La-substituted wurtzite ZnO (cation-site fraction 4.17%) with compensating cation vacancies (cation-site fraction 2.08%) (zero pressure, single Zn45La2O48 SQS realization, lowest switching path found with all atoms free to move independently, 48 f.u.) was studied in r2SCAN+rVV10 (remark: not checked against measurements), where its energy barrier to polarisation reversal, ΔEb equals 54.2 meV per formula unit.

Within HSE06 on r2SCAN+rVV10 geometries, Mg and Hf co-doped wurtzite AlN (16.7% and 16.7% of cation sites, respectively) ((0001) thin film, in-plane biaxial strain -2%, one Al32Mg8Hf8N48 quasirandom supercell, homogeneous ferroelectric switching along the path through the planar h-BN-like configuration) (remark: not checked against measurements) is found to have an energy barrier to polarisation reversal, ΔEb of 401.1 meV per formula unit.

Within r2SCAN+rVV10, polar Pca2₁ orthorhombic Hf0.5Zr0.5O2 (+1% biaxially strained (011) film, disorder represented by a single Hf16Zr16O64 SQS, concerted polarization flip, polar and spacer layers exchanging roles) (remark: not checked against measurements) is found to have an energy barrier to polarisation reversal, ΔEb of 64.9 meV per formula unit, a half the switched polarization along c of 51.3 μC/cm2 and a spontaneous polarization in the film thickness direction of 35.9 μC/cm2.

polar orthorhombic (Pca21) Hf0.5Zr0.5O2 with Al on 3.12% of the cation sites, Sc on 3.12% of the cation sites and compensating vacancies on 1.56% of the O sites (stress-free, one quasi-random Hf15Zr15AlScO63 cell, lowest unconstrained path found for polarization reversal in 32 formula units) was studied in DFT-PBEsol (remark: not checked against measurements), where its energy barrier to polarisation reversal, ΔEb equals 33.7 meV per formula unit.

Within r2SCAN+rVV10, polar Pca2₁ Hf0.5Zr0.5O2 with anion-site N at 3.12% and charge-compensating O vacancies at 1.56% of the O sites ((001) epitaxial film, biaxial strain of 0%, alloy modelled by one Hf16Zr16O61N2 SQS, spatially uniform switching via a tetragonal structure) (remark: not checked against measurements; the tetragonal structure is distorted) is found to have an energy barrier to polarisation reversal, ΔEb of 53.4 meV per formula unit, a ΔE(reversed − initial), same dopant site occupancy of 11.9 meV per formula unit and a half the switched polarization along c of 49.5 μC/cm2.

Within DFT (LDA), Na and Y co-doped wurtzite ZnO (16.7% and 16.7% of cation sites, respectively) (zero pressure, single Zn32Na8Y8O48 SQS realization, lowest switching path found with all atoms free to move independently, 48 f.u.) (remark: not checked against measurements) is found to have an energy barrier to polarisation reversal, ΔEb of 22.2 meV per formula unit.

Within r2SCAN+rVV10, the polar Pca2₁ phase of ZrO2 with 6.25 cat.% Ga and compensating vacancies on 1.56% of O sites ((111) film, in-plane biaxial strain -1%, a single quasi-random Zr30Ga2O63 configuration, best (lowest) unconstrained path found for reversing P in 32 f.u.) (remark: not checked against measurements; the polar phase is strongly distorted) is found to have an energy barrier to polarisation reversal, ΔEb of 18.0 meV per formula unit.

wurtzite ZnO doped with 25% Cd on the cation sites ((0001) thin film, in-plane biaxial strain 0%, one Zn36Cd12O48 quasirandom supercell, homogeneous ferroelectric switching along the path through the planar h-BN-like configuration) was studied in r2SCAN+rVV10 (remark: not checked against measurements), where its energy barrier to polarisation reversal, ΔEb equals 217.3 meV per formula unit, its ΔE(reversed − initial), same dopant site occupancy equals 0.9 meV per formula unit and its half the switched polarization along c equals 79.1 μC/cm2.